Compound & Symmetry & Case & Functional & non-dissociative CO$_{2}$ adsorption energy for structures optimised and evaluated with a machine-learning interatomic potential [eV] \\
\hline
MgCr2O4 & Fd-3m & (100) surface & PET-MAD & -0.51 \\